First-principles data

We ran RPBE//rev-vdW-DF2 on atomic silicon adlayer on the θ-CuAl<sub>2</sub>(101) surface with Al/Cu termination (1.41 nm² cell) (remark: not checked against measurements) and found that its adsorbate formation energy averaged over the layer, 0.7 nm⁻², with chemical potentials set by SiH<sub>4</sub>(g) and H<sub>2</sub>(g) is 0.11 eV and its adsorbate formation energy averaged over the layer, 4.3 nm⁻², with chemical potentials set by SiH<sub>4</sub>(g) and H<sub>2</sub>(g) is -0.18 eV.
When a layer of adsorbed CH<sub>3</sub>C on aluminum-terminated NiAl (100) (1.0 nm² cell) is calculated with RPBE//rev-vdW-DF2 (remark: not checked against measurements), the adsorbate formation energy averaged over the layer, 7.0 nm⁻², with chemical potentials set by CH<sub>4</sub>(g) and H<sub>2</sub>(g) is 2.72 eV and the adsorbate formation energy averaged over the layer, 8.0 nm⁻², with chemical potentials set by CH<sub>4</sub>(g) and H<sub>2</sub>(g) is 2.82 eV.
We ran r2SCAN+rVV10//rev-vdW-DF2 on an adlayer of EtCp on Co/Si-terminated CoSi2(110) (1.21 nm² cell) (remark: not checked against measurements; lies above a mixture of thinner and denser layers in rev-vdW-DF2) and found that its adsorbate formation energy averaged over the layer, 4.1 nm⁻², with chemical potentials set by CH<sub>4</sub>(g) and H<sub>2</sub>(g) is 7.44 eV.
We ran RPBE//rev-vdW-DF2 on SiCl-covered Si/Ti-terminated Ti<sub>5</sub>Si<sub>3</sub>(0001) (1.44 nm² cell) (remark: not checked against measurements; at best metastable in rev-vdW-DF2; the program warned about an electronic state) and found that its adsorbate formation energy, averaged over all adsorbates at 5.6/nm², with respect to SiH<sub>4</sub>(g), HCl(g) and H<sub>2</sub>(g) is -0.95 eV.
When an EtCp adlayer on Al/Ru-terminated RuAl(110) (1.01 nm² cell) is calculated with optB88-vdW//rev-vdW-DF2 (remark: not checked against measurements), the adsorbate formation energy averaged over the layer, 1.0 nm⁻², with chemical potentials set by CH<sub>4</sub>(g) and H<sub>2</sub>(g) is 5.33 eV, the adsorbate formation energy averaged over the layer, 2.0 nm⁻², with chemical potentials set by CH<sub>4</sub>(g) and H<sub>2</sub>(g) is 5.46 eV, the adsorbate formation energy averaged over the layer, 3.0 nm⁻², with chemical potentials set by CH<sub>4</sub>(g) and H<sub>2</sub>(g) is 5.68 eV and the adsorbate formation energy averaged over the layer, 3.9 nm⁻², with chemical potentials set by CH<sub>4</sub>(g) and H<sub>2</sub>(g) is 5.93 eV.
We ran optB88-vdW//rev-vdW-DF2 on acac/Ir(100) (1.86 nm² cell, acac: acetylacetonate) (remark: not checked against measurements) and found that its adsorbate formation energy, averaged over all adsorbates at 4.3/nm², with respect to CH<sub>4</sub>(g), H<sub>2</sub>O(g) and H<sub>2</sub>(g) is 4.54 eV.
We ran r2SCAN+rVV10//rev-vdW-DF2 on an adlayer of CH2CHCH2 on Al-terminated Ni2Al3(10-11) (1.21 nm² cell) (remark: not checked against measurements) and found that its adsorbate formation energy averaged over the layer, 6.6 nm⁻², with chemical potentials set by CH<sub>4</sub>(g) and H<sub>2</sub>(g) is 3.18 eV and its adsorbate formation energy averaged over the layer, 7.4 nm⁻², with chemical potentials set by CH<sub>4</sub>(g) and H<sub>2</sub>(g) is 3.38 eV.
We ran RPBE//rev-vdW-DF2 on an adlayer of HfCp on Si-terminated HfSi(210) (axes b < c < a) (2.14 nm² cell) (remark: not checked against measurements) and found that its average formation energy per adsorbate at a coverage of 0.5 nm⁻², relative to bulk Hf and gas-phase CH<sub>4</sub> and H<sub>2</sub> is 5.69 eV, its average formation energy per adsorbate at a coverage of 3.3 nm⁻², relative to bulk Hf and gas-phase CH<sub>4</sub> and H<sub>2</sub> is 5.84 eV, its average formation energy per adsorbate at a coverage of 3.7 nm⁻², relative to bulk Hf and gas-phase CH<sub>4</sub> and H<sub>2</sub> is 5.87 eV, its average formation energy per adsorbate at a coverage of 4.2 nm⁻², relative to bulk Hf and gas-phase CH<sub>4</sub> and H<sub>2</sub> is 6.17 eV and its average formation energy per adsorbate at a coverage of 4.7 nm⁻², relative to bulk Hf and gas-phase CH<sub>4</sub> and H<sub>2</sub> is 6.37 eV.